Simulation summary

According to PBEsol + Landauer transport, the Si-terminated fluorite CoSi2(111) / 4 atomic planes of hcp Ti(0001) / Si-terminated fluorite CoSi2(111) junction (listed from the bottom up, matched at 7:12:7 surface cells, strained by up to 1.5%, each crystal's close-packed rows turned from the last one's by 11° then 11°, the two leads aligned) (remark: the same calculation in r2SCAN missed its lab check on sharp joins of pure metals; an idealized interface; a layer is distorted or partly rebuilt; its magnetic state is unsure) has a spin-resolved specific resistance (spin up) of 6.87 fΩ m² and a RA of the spin-down channel alone of 6.87 fΩ m².